Relaxed structures from a DFT study of interstitial H near the interface of Si3N4 on the polar faces of GaN

They can include metastable forms and reference structures, such as a clean host or a free molecule. Learned potentials proposed many of the starting structures, and made any amorphous part.

A periodic cell (Ga75H22N146Si50, net moment 1 μB), relaxed in r2SCAN:
293
Lattice="11.4786 0 0 -0.4415 11.4701 0 -0.2932 -0.2245 23.9293" pbc="T T T"
H 7.231 10.305 0.019
N 10.159 1.232 0.435
N 0.032 6.632 0.539
N 9.181 4.406 0.681
N 1.683 0.435 0.832
N 6.989 1.969 0.787
N 3.835 2.716 0.836
N 0.759 3.567 0.834
N 6.129 4.982 0.76
N 2.164 8.86 0.823
N 10.536 9.637 0.775
N 4.299 11.094 0.779
N 3.054 5.778 0.856
N 8.3 7.358 0.922
N 5.26 8.081 0.887
N 7.412 10.407 1.006
Ga 8.734 2.5 1.247
Ga 10.132 7.842 1.343
Ga 9.229 10.975 1.309
Ga 6.525 0.279 1.444
Ga 0.399 1.68 1.356
Ga 5.689 3.173 1.405
Ga 10.947 4.877 1.416
Ga 4.748 6.264 1.408
Ga 1.782 7.032 1.36
Ga 0.838 10.186 1.379
Ga 3.367 0.904 1.452
Ga 2.579 4.089 1.461
Ga 7.843 5.563 1.456
Ga 3.912 9.34 1.487
Ga 6.994 8.617 1.554
N 0.351 1.747 3.332
N 8.79 2.51 3.263
N 10.963 4.837 3.336
N 1.688 7.095 3.345
N 10.101 7.852 3.306
N 9.216 10.944 3.288
N 6.527 0.204 3.396
N 3.469 0.953 3.401
N 5.648 3.264 3.364
N 2.564 4.007 3.404
N 7.869 5.555 3.377
N 4.808 6.321 3.378
N 3.903 9.37 3.405
N 0.811 10.129 3.353
N 6.996 8.618 3.459
Ga 1.676 0.456 3.982
Ga 10.086 1.244 3.984
Ga 7.009 2.003 3.955
Ga 3.895 2.739 4.023
Ga 0.797 3.514 3.995
Ga 9.207 4.271 3.976
Ga 6.095 5.034 4.012
Ga 3.018 5.811 3.978
Ga -0.056 6.606 4.008
Ga 8.347 7.341 4.009
Ga 5.22 8.088 4.047
Ga 2.116 8.867 4.014
Ga 10.526 9.654 3.966
Ga 7.453 10.437 3.995
Ga 4.339 11.163 4.05
N 7.002 1.996 5.929
N 9.211 4.28 5.931
N 3.014 5.811 5.946
N 10.526 9.658 5.93
N 1.683 0.466 5.957
N 10.088 1.233 5.951
N 3.895 2.749 5.976
N 0.802 3.519 5.955
N 6.105 5.037 5.957
N -0.07 6.588 5.959
N 8.335 7.352 5.959
N 5.215 8.102 5.984
N 2.124 8.882 5.966
N 7.45 10.426 5.95
N 4.338 11.166 5.996
Ga 7.875 5.551 6.545
Ga 6.989 8.642 6.545
Ga 6.554 0.219 6.591
Ga 3.44 0.972 6.616
Ga 0.375 1.739 6.619
Ga 8.758 2.499 6.581
Ga 5.666 3.248 6.586
Ga 2.569 4.029 6.595
Ga 10.973 4.796 6.591
Ga 4.775 6.305 6.59
Ga 1.706 7.093 6.587
Ga 10.104 7.888 6.581
Ga 3.886 9.38 6.605
Ga 0.806 10.162 6.614
Ga 9.213 10.922 6.598
N 8.752 2.51 8.543
N 5.659 3.243 8.545
N 7.864 5.573 8.495
N 4.777 6.297 8.546
N 1.708 7.1 8.538
N 10.095 7.918 8.545
N 6.971 8.655 8.505
N 6.545 0.204 8.561
N 3.443 0.974 8.577
N 0.386 1.739 8.6
N 2.569 4.027 8.561
N 10.979 4.806 8.556
N 3.885 9.366 8.552
N 0.816 10.162 8.594
N 9.212 10.923 8.566
Ga 8.297 7.386 8.998
Ga 9.192 4.308 9.128
Ga 6.113 5.022 9.144
Ga -0.06 6.618 9.132
Ga 5.218 8.089 9.127
Ga 10.084 1.241 9.192
Ga 6.987 1.987 9.185
Ga 3.888 2.757 9.211
Ga 0.824 3.524 9.241
Ga 3.001 5.806 9.191
Ga 2.128 8.871 9.221
Ga 7.446 10.416 9.173
Ga 4.317 11.15 9.169
Ga 1.706 0.457 9.284
Ga 10.545 9.697 9.272
H 9.172 6.622 10.798
N 8.417 7.292 10.995
N 10.065 1.26 11.137
N 9.172 4.37 11.07
N 6.096 4.967 11.105
N 2.991 5.805 11.144
N -0.081 6.661 11.071
N 5.276 8.035 11.073
N 4.288 11.092 11.114
N 6.996 1.955 11.162
N 3.885 2.76 11.175
N 0.818 3.542 11.246
N 2.158 8.837 11.186
N 7.46 10.371 11.153
N 1.738 0.454 11.285
N 10.588 9.806 11.327
Ga 6.49 0.145 11.713
Ga 8.775 2.567 11.703
Ga 10.957 4.874 11.67
Ga 4.772 6.249 11.706
Ga 6.979 8.617 11.728
Ga 5.651 3.194 11.782
Ga 7.762 5.521 11.811
Ga 1.68 7.058 11.82
Ga 10.224 8.022 11.825
Ga 3.945 9.282 11.75
Ga 3.513 0.973 11.857
Ga 0.352 1.724 11.861
Ga 2.593 4.055 11.929
Ga 9.14 11.029 11.895
Ga 0.975 10.141 12.028
H 0.2 1.542 13.399
N 6.112 -0.05 13.541
H 3.902 1.153 13.469
N 8.947 2.951 13.559
N 10.801 5.197 13.604
N 5.019 6.087 13.598
N 7.001 8.243 13.576
N 8.09 5.766 13.668
N 1.407 7.128 13.747
N 10.011 7.816 13.668
N 4.074 8.666 13.744
N 2.948 4.268 13.803
N 5.576 3.132 13.855
N 9.024 -0.002 13.955
H -0.008 4.526 14.017
N 1.596 9.815 13.974
H 6.547 3.363 14.094
Si 9.167 4.56 14.107
H 4.284 9.604 14.123
Si 8.413 7.41 14.172
Si 5.499 7.59 14.198
Si -0.198 6.821 14.295
Si 4.558 4.632 14.354
Si 5.536 1.292 14.534
H 0.444 2.65 14.458
Si 2.398 8.331 14.492
H 9.326 10.972 14.498
Si 6.956 11.179 14.632
Si 8.818 1.713 14.724
N 0.55 3.388 15.16
N 7.225 1.372 15.261
Si 2.176 3.891 15.273
Si 0.903 10.587 15.262
N 1.516 0.796 15.505
N 10.676 10.626 15.683
N 3.371 2.719 15.844
N 9.209 4.315 15.77
N 4.641 0.423 15.9
N 10.089 1.824 15.918
N 5.704 7.636 15.905
N 8.474 7.852 15.867
N 6.591 10.16 15.928
N -0.381 6.775 16.032
N 4.713 4.816 16.083
Si 10.619 3.442 16.191
N 2.814 8.027 16.174
Si -0.108 0.789 16.284
Si 3.016 1.159 16.284
H 9.052 5.103 16.385
N 1.957 5.242 16.401
Si 7.043 8.58 16.453
Si 9.812 7.576 16.913
Si 4.384 7.911 16.906
N 1.298 10.017 16.903
Si 5.269 10.849 16.921
H 6.412 2.03 17.048
Si 4.542 3.323 16.977
Si 3.455 5.378 17.203
Si 0.508 5.734 17.17
Si -0.356 10.186 17.307
N 4.257 9.557 17.537
N 11.082 4.195 17.626
Si 2.519 9.153 17.611
N 5.694 2.336 17.711
H 6.818 6.033 17.84
N 2.587 1.341 17.929
N 10.31 8.905 17.949
N -0.143 0.305 18.006
N 9.402 6.423 18.096
N 4.075 6.681 18.102
N 6.856 0.105 18.171
N 3.502 3.985 18.193
N 7.091 8.754 18.16
H 2.042 0.601 18.345
N 0.61 6.735 18.597
H 8.739 2.129 18.662
Si 7.93 5.979 18.802
Si 2.673 2.72 18.937
Si 7.374 10.349 18.886
Si 5.915 1.261 19.15
N 9.645 2.193 19.121
Si 10.065 3.873 19.063
N 8.359 4.413 19.339
N 2.112 8.838 19.341
Si 10.364 0.674 19.424
Si 10.571 6.501 19.383
N 8.982 10.66 19.506
Si 6.505 8.114 19.729
Si 10.113 9.287 19.653
Si 4.284 6.263 19.83
N 4.977 -0.077 19.949
N 1.299 3.018 19.963
Si 1.611 7.257 19.951
N 3.816 2.289 20.118
N 10.931 4.966 20.083
N 5.433 4.889 20.163
N 2.572 5.848 20.273
N 7.501 6.849 20.253
N 9.901 7.761 20.323
N 4.897 7.911 20.276
N 6.641 9.745 20.321
N 6.402 2.461 20.364
Si 7.119 4.023 20.439
N 2.144 0.31 20.507
Si 1.129 4.642 20.618
N -0.025 9.88 20.603
Si 1.721 10.055 20.588
Si 3.777 0.731 20.796
Si 4.898 3.356 20.755
Si 4.782 9.728 20.807
N 10.991 0.927 21.134
Si 1.131 1.589 21.055
H -0.383 10.694 21.119
Si 8.697 7.364 21.478
H 0.172 8.225 21.524
N 0.709 7.359 21.562
N 3.139 9.869 21.678
Si 7.261 10.091 21.921
N 8.363 0.281 22.142
N 7.364 4.293 22.173
N 0.777 4.823 22.324
N 8.207 8.742 22.32
N 4.517 3.631 22.41
N 9.549 6.019 22.362
N 5.53 10.142 22.405
H 7.563 0.821 22.498
N 4.079 0.934 22.471
Si 9.804 1.253 22.502
N 1.675 2.296 22.535
N 10.121 3.03 22.514
H 5.497 6.114 22.556
Si -0.16 6.232 22.653
Si 8.969 4.39 22.837
Si 5.787 4.718 22.942
Si 3.427 2.401 23.046
Si 0.38 3.346 23.043
Si 4.051 10.824 22.962
H 1.929 8.633 23.73
H 10.173 9.397 23.683
H 7.951 7.289 23.841
H 5.005 7.911 23.796

A periodic cell (Ga75H22N146Si50, charge -1), relaxed in r2SCAN:
293
Lattice="11.4786 0 0 -0.4415 11.4701 0 -0.2932 -0.2245 23.9293" pbc="T T T"
H 7.235 10.304 0.015
N 10.161 1.234 0.438
N 0.033 6.631 0.542
N 9.183 4.406 0.682
N 1.686 0.434 0.827
N 6.992 1.968 0.784
N 3.838 2.716 0.835
N 0.762 3.568 0.833
N 6.131 4.983 0.759
N 3.057 5.779 0.85
N 2.166 8.859 0.821
N 10.539 9.637 0.771
N 4.3 11.096 0.778
N 8.303 7.358 0.919
N 5.263 8.082 0.882
N 7.416 10.407 1.003
Ga 8.736 2.5 1.248
Ga 10.134 7.843 1.341
Ga 9.232 10.973 1.308
Ga 6.528 0.277 1.442
Ga 0.404 1.679 1.355
Ga 5.691 3.173 1.403
Ga 10.95 4.876 1.416
Ga 4.75 6.264 1.406
Ga 1.786 7.031 1.36
Ga 0.841 10.187 1.379
Ga 3.369 0.905 1.453
Ga 2.584 4.09 1.46
Ga 7.845 5.563 1.454
Ga 3.915 9.341 1.484
Ga 6.997 8.617 1.551
N 0.357 1.741 3.327
N 8.795 2.503 3.259
N 10.968 4.833 3.331
N 1.695 7.092 3.341
N 10.106 7.849 3.298
N 0.813 10.127 3.349
N 9.22 10.938 3.283
N 6.529 0.2 3.39
N 3.47 0.951 3.4
N 5.651 3.262 3.358
N 2.571 4.004 3.398
N 7.874 5.551 3.37
N 4.814 6.318 3.37
N 3.908 9.368 3.399
N 6.999 8.616 3.452
Ga 1.679 0.452 3.992
Ga 10.093 1.235 3.985
Ga 7.008 1.998 3.955
Ga 3.9 2.737 4.029
Ga 0.804 3.509 3.994
Ga 9.21 4.267 3.974
Ga 6.1 5.031 4.014
Ga 3.026 5.807 3.98
Ga -0.051 6.604 4.008
Ga 8.351 7.337 4.008
Ga 5.225 8.084 4.048
Ga 2.12 8.867 4.015
Ga 10.53 9.649 3.97
Ga 7.455 10.432 3.998
Ga 4.341 11.16 4.053
N 10.097 1.217 5.941
N 6.999 1.989 5.916
N 0.812 3.507 5.942
N 9.214 4.27 5.916
N 6.113 5.033 5.948
N 3.027 5.802 5.936
N -0.062 6.583 5.945
N 8.341 7.347 5.94
N 10.528 9.648 5.923
N 7.453 10.422 5.941
N 1.685 0.458 5.959
N 3.901 2.745 5.975
N 5.218 8.096 5.974
N 2.128 8.883 5.956
N 4.339 11.162 5.991
Ga 6.557 0.211 6.598
Ga 3.443 0.968 6.627
Ga 0.377 1.734 6.631
Ga 8.761 2.482 6.568
Ga 5.673 3.249 6.598
Ga 2.574 4.026 6.607
Ga 10.981 4.787 6.58
Ga 7.884 5.552 6.552
Ga 4.787 6.3 6.603
Ga 1.721 7.089 6.579
Ga 10.104 7.876 6.592
Ga 6.996 8.632 6.557
Ga 3.891 9.374 6.611
Ga 0.804 10.151 6.627
Ga 9.216 10.908 6.612
N 8.753 2.467 8.501
N 5.668 3.245 8.544
N 10.993 4.789 8.515
N 7.887 5.563 8.475
N 4.8 6.29 8.544
N 1.743 7.095 8.505
N 10.111 7.895 8.528
N 6.978 8.644 8.482
N 3.888 9.364 8.544
N 6.54 0.198 8.552
N 3.439 0.973 8.577
N 0.384 1.733 8.598
N 2.572 4.023 8.559
N 0.81 10.147 8.594
N 9.215 10.896 8.567
Ga 9.204 4.273 9.095
Ga -0.031 6.598 9.111
Ga 8.317 7.368 9.088
Ga 5.233 8.09 9.142
Ga 10.082 1.218 9.2
Ga 6.993 1.98 9.189
Ga 3.895 2.759 9.224
Ga 6.151 5.025 9.177
Ga 3.023 5.805 9.204
Ga 2.133 8.859 9.226
Ga 7.437 10.397 9.186
Ga 4.313 11.147 9.178
Ga 1.698 0.444 9.293
Ga 0.821 3.527 9.266
Ga 10.539 9.655 9.302
N 9.18 4.216 10.977
N 0.062 6.656 10.994
N 8.254 7.465 10.964
N 10.066 1.206 11.139
N 6.193 5.003 11.121
N 3.045 5.801 11.145
N 5.222 8.065 11.076
N 4.268 11.107 11.112
N 6.976 1.955 11.153
N 3.896 2.769 11.176
N 2.155 8.851 11.18
N 7.412 10.42 11.151
N 1.707 0.431 11.274
N 0.804 3.553 11.25
N 10.543 9.688 11.323
Ga 6.464 0.168 11.715
Ga 8.768 2.524 11.699
Ga 10.876 4.949 11.668
Ga 7.999 5.657 11.723
Ga 4.836 6.252 11.701
Ga 10.063 7.771 11.735
Ga 6.968 8.618 11.703
Ga 5.68 3.244 11.767
Ga 1.719 7.055 11.814
Ga 3.925 9.299 11.756
Ga 3.481 0.976 11.863
Ga 0.34 1.734 11.853
Ga 2.584 4.065 11.921
Ga 9.135 10.959 11.854
Ga 0.903 10.089 12.001
H 9.631 6.119 12.093
H 3.773 1.129 13.446
H 0.203 1.534 13.392
N 6.096 -0.009 13.549
N 8.938 2.951 13.556
N 4.998 6.109 13.606
N 6.986 8.291 13.6
N 10.82 5.181 13.654
N 8.026 5.765 13.727
N 1.411 7.122 13.744
N 10.005 7.851 13.676
N 2.946 4.267 13.805
N 4.063 8.684 13.752
N 9.018 -0.013 13.939
N 5.579 3.138 13.867
N 1.571 9.809 13.963
H 6.551 3.393 14.086
H 0.009 4.529 14.073
Si 9.143 4.576 14.111
H 4.265 9.622 14.133
Si 8.404 7.414 14.169
Si 5.502 7.61 14.195
Si -0.217 6.837 14.275
Si 4.555 4.65 14.351
H 0.453 2.641 14.474
Si 2.387 8.331 14.48
H 9.314 10.954 14.482
Si 5.595 1.329 14.569
Si 6.955 11.167 14.617
Si 8.83 1.71 14.71
N 0.568 3.354 15.201
N 7.248 1.367 15.282
Si 2.18 3.893 15.275
Si 0.897 10.584 15.255
N 1.527 0.79 15.509
N 10.674 10.636 15.687
N 9.199 4.299 15.78
N 4.656 0.449 15.909
N 10.089 1.819 15.919
N 3.376 2.728 15.855
N 5.696 7.644 15.912
N 8.47 7.867 15.878
N 6.586 10.171 15.934
N -0.378 6.792 16.036
N 4.708 4.829 16.088
Si 10.614 3.44 16.192
N 2.806 8.036 16.178
Si -0.098 0.799 16.276
Si 3.024 1.166 16.281
H 9.046 5.098 16.38
N 1.954 5.245 16.407
Si 7.038 8.585 16.447
Si 9.81 7.585 16.904
Si 4.378 7.922 16.903
N 1.292 10.023 16.906
Si 5.27 10.859 16.918
Si 4.544 3.337 16.98
H 6.422 2.049 17.058
Si 3.451 5.389 17.202
Si 0.502 5.747 17.16
Si -0.359 10.195 17.305
N 4.251 9.571 17.541
N 11.076 4.203 17.629
Si 2.514 9.159 17.605
N 5.703 2.356 17.721
H 6.813 6.045 17.843
N 2.595 1.344 17.932
N -0.14 0.314 18.01
N 10.311 8.914 17.955
N 9.401 6.436 18.1
N 4.067 6.692 18.107
N 6.86 0.116 18.178
N 3.504 3.997 18.203
N 7.085 8.764 18.162
H 2.038 0.608 18.338
H 8.757 2.132 18.627
N 0.61 6.738 18.604
Si 7.93 5.99 18.798
Si 2.672 2.727 18.933
Si 7.375 10.355 18.885
Si 5.922 1.27 19.149
N 9.64 2.2 19.129
Si 10.063 3.883 19.057
N 8.355 4.423 19.34
N 2.11 8.844 19.345
Si 10.365 0.681 19.419
Si 10.569 6.508 19.381
N 8.981 10.668 19.513
Si 6.504 8.122 19.723
Si 10.115 9.293 19.652
Si 4.279 6.273 19.826
Si 1.609 7.263 19.95
N 4.98 -0.067 19.954
N 1.297 3.024 19.964
N 3.806 2.3 20.127
N 10.925 4.973 20.088
N 5.431 4.899 20.171
N 2.571 5.855 20.282
N 7.5 6.858 20.254
N 9.905 7.768 20.329
N 4.897 7.92 20.28
N 6.641 9.752 20.323
N 6.399 2.47 20.371
Si 7.115 4.034 20.437
N 2.144 0.315 20.512
Si 1.125 4.649 20.613
N -0.025 9.885 20.612
Si 1.72 10.06 20.588
Si 3.777 0.74 20.795
Si 4.895 3.365 20.754
Si 4.783 9.735 20.806
N 10.99 0.935 21.137
Si 1.132 1.596 21.053
H -0.383 10.701 21.124
Si 8.696 7.371 21.475
H 0.171 8.231 21.532
N 0.71 7.366 21.573
N 3.14 9.874 21.682
Si 7.262 10.094 21.92
N 8.364 0.285 22.148
N 7.365 4.299 22.175
N 0.776 4.827 22.324
N 8.206 8.746 22.325
N 4.517 3.636 22.413
N 9.547 6.025 22.367
N 5.532 10.148 22.408
H 7.566 0.823 22.508
N 4.079 0.939 22.472
Si 9.805 1.259 22.498
N 1.676 2.3 22.536
N 10.121 3.034 22.518
H 5.496 6.12 22.561
Si -0.161 6.236 22.652
Si 8.97 4.395 22.837
Si 5.787 4.722 22.94
Si 3.428 2.405 23.044
Si 0.381 3.35 23.042
Si 4.051 10.828 22.959
H 1.929 8.631 23.728
H 10.175 9.397 23.679
H 7.954 7.288 23.838
H 5.009 7.913 23.791

A periodic cell (Ga75H22N146Si50, charge -1), relaxed in r2SCAN:
293
Lattice="11.4786 0 0 -0.4415 11.4701 0 -0.2932 -0.2245 23.9293" pbc="T T T"
H 7.231 10.311 0.012
N 10.164 1.231 0.437
N 0.037 6.627 0.539
N 9.185 4.403 0.679
N 1.693 0.429 0.822
N 6.993 1.965 0.781
N 3.841 2.711 0.839
N 0.767 3.564 0.832
N 6.134 4.977 0.762
N 3.062 5.773 0.85
N 2.171 8.855 0.82
N 10.542 9.634 0.769
N 4.304 11.09 0.78
N 8.304 7.353 0.914
N 5.262 8.077 0.884
N 7.417 10.406 0.999
Ga 8.735 2.5 1.249
Ga 10.136 7.839 1.339
Ga 9.234 10.97 1.307
Ga 6.53 0.277 1.447
Ga 0.412 1.675 1.354
Ga 5.696 3.169 1.413
Ga 10.952 4.87 1.415
Ga 4.753 6.259 1.414
Ga 1.792 7.028 1.36
Ga 0.846 10.182 1.378
Ga 3.372 0.898 1.46
Ga 2.588 4.086 1.465
Ga 7.848 5.559 1.456
Ga 6.997 8.614 1.545
Ga 3.917 9.338 1.493
N 0.367 1.74 3.322
N 8.793 2.511 3.256
N 10.97 4.826 3.328
N 1.703 7.091 3.338
N 10.11 7.843 3.293
N 0.819 10.123 3.346
N 9.222 10.942 3.279
N 6.531 0.201 3.391
N 3.474 0.946 3.406
N 5.657 3.258 3.368
N 2.576 4.003 3.403
N 7.875 5.548 3.369
N 4.819 6.314 3.378
N 6.999 8.613 3.443
N 3.909 9.366 3.408
Ga 1.682 0.444 3.998
Ga 10.096 1.248 3.97
Ga 7.015 1.994 3.969
Ga 3.904 2.732 4.034
Ga 0.808 3.507 3.997
Ga 9.212 4.271 3.983
Ga 6.106 5.029 4.025
Ga 3.029 5.807 3.988
Ga -0.042 6.596 3.998
Ga 8.35 7.335 4.003
Ga 2.12 8.864 4.026
Ga 10.534 9.647 3.962
Ga 7.454 10.428 3.994
Ga 5.228 8.083 4.054
Ga 4.348 11.157 4.064
N 10.102 1.254 5.914
N 7.011 1.982 5.933
N 0.818 3.51 5.947
N 9.216 4.285 5.928
N 3.029 5.804 5.945
N -0.047 6.568 5.927
N 8.338 7.344 5.929
N 10.524 9.646 5.906
N 7.452 10.414 5.93
N 1.686 0.448 5.965
N 3.906 2.738 5.98
N 6.12 5.031 5.963
N 5.219 8.095 5.979
N 2.122 8.879 5.971
N 4.349 11.158 6.003
Ga 6.573 0.197 6.624
Ga 3.446 0.958 6.633
Ga 0.383 1.732 6.623
Ga 8.768 2.501 6.587
Ga 5.68 3.24 6.601
Ga 2.582 4.023 6.604
Ga 10.986 4.788 6.589
Ga 7.889 5.567 6.58
Ga 4.79 6.301 6.604
Ga 1.715 7.085 6.595
Ga 10.111 7.86 6.561
Ga 7.004 8.627 6.567
Ga 3.889 9.37 6.621
Ga 0.784 10.143 6.649
Ga 9.218 10.939 6.561
N 8.756 2.529 8.535
N 5.673 3.233 8.549
N 11.003 4.775 8.54
N 7.885 5.593 8.511
N 4.793 6.285 8.548
N 1.733 7.085 8.534
N 10.152 7.828 8.461
N 6.969 8.618 8.488
N 9.226 11.024 8.463
N 6.574 0.172 8.579
N 3.444 0.955 8.584
N 0.409 1.739 8.593
N 2.588 4.02 8.559
N 3.874 9.357 8.558
N 0.756 10.131 8.618
Ga 9.202 4.325 9.131
Ga -0.041 6.59 9.124
Ga 8.371 7.421 9.148
Ga 5.233 8.086 9.134
Ga 10.095 1.262 9.174
Ga 7.004 1.963 9.19
Ga 3.901 2.743 9.216
Ga 0.845 3.514 9.242
Ga 6.144 5.023 9.158
Ga 3.023 5.802 9.201
Ga 2.104 8.869 9.231
Ga 7.546 10.348 9.222
Ga 4.338 11.137 9.18
Ga 1.692 0.419 9.29
Ga 10.394 9.648 9.298
H 8.895 9.213 9.932
N 10.068 1.24 11.125
N 9.201 4.332 11.059
N 6.136 4.982 11.112
N 3.006 5.808 11.149
N -0.062 6.647 11.053
N 8.339 7.327 11.077
N 5.257 8.05 11.076
N 4.275 11.1 11.12
N 6.993 1.968 11.164
N 3.897 2.764 11.173
N 0.829 3.535 11.241
N 2.153 8.841 11.192
N 7.404 10.427 11.213
N 1.73 0.443 11.277
N 10.616 9.774 11.439
Ga 10.959 4.879 11.647
Ga 6.467 0.168 11.732
Ga 8.781 2.554 11.698
Ga 7.866 5.6 11.734
Ga 4.802 6.258 11.702
Ga 10.087 7.926 11.739
Ga 7.019 8.592 11.704
Ga 3.941 9.283 11.743
Ga 0.35 1.712 11.847
Ga 5.668 3.221 11.77
Ga 1.671 7.062 11.814
Ga 3.495 0.974 11.86
Ga 2.603 4.058 11.921
Ga 9.143 10.987 11.869
Ga 0.948 10.119 12.046
H 0.2 1.536 13.389
H 3.8 1.142 13.452
N 6.086 -0.01 13.565
N 8.951 2.938 13.558
N 10.798 5.19 13.589
N 5.011 6.097 13.604
N 9.994 7.796 13.644
N 6.988 8.269 13.603
N 8.072 5.752 13.659
N 1.405 7.126 13.746
N 2.952 4.266 13.803
N 4.069 8.669 13.75
N 5.578 3.135 13.868
N 9.015 0 13.96
H -0.009 4.523 13.994
N 1.608 9.817 13.99
H 6.55 3.381 14.09
Si 9.154 4.558 14.088
H 4.273 9.611 14.121
Si 8.4 7.399 14.154
Si 5.502 7.602 14.195
Si -0.215 6.827 14.267
Si 4.559 4.643 14.353
H 0.448 2.65 14.453
Si 2.397 8.328 14.487
H 9.312 10.96 14.491
Si 5.576 1.325 14.573
Si 6.949 11.176 14.627
Si 8.827 1.705 14.721
N 0.556 3.383 15.161
N 7.24 1.375 15.289
Si 2.178 3.894 15.268
Si 0.908 10.586 15.268
N 1.52 0.796 15.516
N 10.68 10.627 15.688
N 9.212 4.314 15.758
N 4.649 0.445 15.92
N 10.094 1.824 15.923
N 3.37 2.725 15.854
N 5.698 7.635 15.912
N 8.471 7.847 15.865
N 6.586 10.165 15.934
N -0.381 6.777 16.023
N 4.711 4.822 16.089
Si 10.619 3.445 16.179
N 2.81 8.027 16.183
Si -0.104 0.79 16.283
Si 3.02 1.164 16.288
H 9.055 5.11 16.362
N 1.956 5.242 16.403
Si 7.041 8.578 16.441
Si 9.809 7.574 16.899
Si 4.382 7.914 16.907
N 1.298 10.023 16.916
Si 5.269 10.852 16.922
Si 4.542 3.33 16.982
H 6.419 2.043 17.058
Si 3.453 5.383 17.203
Si 0.505 5.741 17.156
Si -0.356 10.186 17.308
N 4.255 9.562 17.544
N 11.08 4.196 17.62
Si 2.519 9.152 17.61
N 5.701 2.35 17.722
H 6.816 6.033 17.84
N 2.59 1.343 17.936
N 10.31 8.903 17.948
N -0.142 0.304 18.011
N 9.403 6.425 18.094
N 4.071 6.683 18.108
N 6.86 0.109 18.177
N 3.502 3.991 18.202
N 7.091 8.756 18.157
H 2.035 0.606 18.343
H 8.756 2.125 18.635
N 0.612 6.734 18.596
Si 7.932 5.98 18.796
Si 2.673 2.723 18.938
Si 7.376 10.348 18.883
N 9.644 2.193 19.127
Si 10.066 3.874 19.054
Si 5.922 1.264 19.151
N 8.358 4.414 19.338
N 2.114 8.835 19.346
Si 10.365 0.673 19.423
Si 10.572 6.5 19.376
N 8.982 10.659 19.511
Si 10.115 9.284 19.649
Si 6.506 8.114 19.721
Si 4.282 6.264 19.828
Si 1.611 7.255 19.948
N 4.98 -0.073 19.953
N 1.297 3.017 19.966
N 3.809 2.294 20.128
N 10.93 4.966 20.081
N 5.433 4.89 20.17
N 7.503 6.85 20.25
N 2.571 5.847 20.279
N 9.906 7.759 20.323
N 4.9 7.911 20.279
N 6.642 9.744 20.32
N 6.401 2.462 20.371
Si 7.118 4.026 20.438
N 2.146 0.308 20.513
Si 1.126 4.642 20.614
N -0.023 9.878 20.605
Si 1.723 10.052 20.589
Si 3.779 0.733 20.797
Si 4.898 3.357 20.758
Si 4.785 9.728 20.806
N 10.992 0.926 21.138
Si 1.133 1.588 21.056
H -0.383 10.693 21.119
Si 8.699 7.362 21.472
H 0.171 8.223 21.526
N 0.711 7.359 21.567
N 3.142 9.867 21.681
Si 7.265 10.087 21.918
N 8.366 0.279 22.146
N 7.367 4.293 22.174
N 0.778 4.822 22.322
N 8.21 8.739 22.318
N 4.52 3.629 22.415
N 9.551 6.018 22.362
N 5.534 10.141 22.406
H 7.568 0.814 22.51
N 4.082 0.932 22.473
Si 9.807 1.253 22.502
N 1.68 2.295 22.536
N 10.125 3.028 22.516
H 5.501 6.112 22.561
Si -0.158 6.23 22.652
Si 8.973 4.389 22.836
Si 5.79 4.715 22.945
Si 3.432 2.398 23.049
Si 0.385 3.345 23.043
Si 4.054 10.821 22.963
H 1.94 8.63 23.728
H 10.179 9.395 23.677
H 7.956 7.28 23.833
H 4.998 7.905 23.793
